Simulation summary

| crystal | symmetry | system | theory | remark | result |
|---|---|---|---|---|---|
| InCoSb | F-43m | - | SevenNet-0 (machine-learned potential) | - | min. optical phonon freq. at Γ (imag. as negative) 119.2 cm-1 |
| C₄N₄O₄Si | #14 | - | r2SCAN+D3(BJ) | - | volume 13.8 Å3/atom |
| TiSnPt₂S₈ | #12 | -0.8% uniaxial strain along [001] | DFT (r2SCAN) | - | CBM effective mass 0.40 m_0 |
| WTiNb₂O₈ | #8 | - | hybrid DFT (HSE06) | - | calculated bandgap 0.00 eV |
| Mg₃La₃Pt₂Zn | #189 | - | vdW-DF2 | doubtful: it includes the strain energy of another functional's geometry | formation energy -0.79 eV per atom |
| Sr₃Au₆Zn₃AlGa₂ | #22 | - | PET-OMAD-S (machine-learned potential) | - | volume 21.0 Å3/atom |
| Sr₂WO₄ | #139 | +2% biaxial strain in the (100) plane | vdW-DF3-opt2 | - | volume 14.4 Å3/atom |
| MgSc₂Ge₂ | #127 | - | OFR2 | - | near-Fermi-level density of states (DOS, window half-width ≈ 0.2 eV) 0.302 states/eV per atom |
| LaAu₂GeSb | #129 | - | vdW-DF3-opt1 | - | formation energy -0.58 eV per atom |
| Hg₂Ge₂PAs₃ | #5 | +1% biaxial strain in the (001) plane | DFT (PBEsol) | - | strain energy 1.733 meV atom⁻¹; average in-plane stress (tensile positive) 1.198 GPa |
| L10 CoPt | - | -1.5% biaxial strain in the (001) plane | DFT (PBEsol) | doubtful | strain energy 7.488 meV atom⁻¹ |
| LiScSe2 | P3m1 | - | DFT (PBEsol) | - | C44 -0.03 GPa |
| Pb₃SnSe₂Te₂ | #123 | - | PET-OMat-S (machine-learned potential) | - | volume 32.2 Å3/atom |
| TiCo₆Ge₅ | #65 | - | DFT (PBEsol) | - | formation energy -0.25 eV per atom |
| NaScW₂O₈ | #164 | - | DFT (PBEsol) | - | Debye characteristic temperature from elastic data 223.4 K |
| FePd3 | I4/mmm | - | DFT (PBEsol) | without LO-TO splitting | highest optical phonon frequency at Γ 225 cm-1 |